Computed values

We ran r²SCAN on Na2Mg3Mo4O16 (P1) and found that its closest approach in energy of the top valence band to the next lower band around the VBM is 0.05 eV and its abs(E_v↑ − E_v↓) is 0.00 eV.

When a (201)-oriented surface of Ra₄OF₆ (P4₂/nmc, no. 137) is calculated with r²SCAN, the E_vac − E_VBM is 3.90 eV.

When MnAl2Si (P63/mmc) is calculated with r²SCAN, the ⟨σ_abs⟩/V over the 400–700 nm band for a small sphere in H₂O is 6.9 μm² per μm³.

We ran r²SCAN on CaB2C6 (Cmmm) and found that its average volume per atom is 11.5 A^3/atom.

When AuSnTe (gold tin telluride) (Pca2₁, no. 29) is calculated with optB86b-vdW, the enthalpy of formation is -0.18 eV per atom.

When Ag4HgGe2S7 (Cc) is calculated with r²SCAN, the mass per unit volume is 5.24 g/cm³, the signed distance to the hull of all other phases (positive above) is 3 meV/atom and the cohesive energy of the solid is 3.18 eV per atom. As measured, it has a density of 5.321 g/cm³ (monoclinic, X-ray density).

When Ga3Se4 (P-43m) is calculated with r²SCAN+rVV10, from the optical spectrum, the conduction-electron plasma energy is 3.58 eV.

We ran r²SCAN on a (112̄)-oriented surface of Ag₂SiS₃ (P2₁/c, no. 14) and found that its γ_surf is 0.33 J/m2.